DFT results

| Crystal | Space group | System | Method | Computed minimum direct band gap [eV] | observed |
|---|---|---|---|---|---|
| Al2S3 | C2/m | in the unit cell of Ga2S3 | r2SCAN50 | 5.890 | unstrained Al2S3 (α, P61): band gap 4.1 eV (300 K) |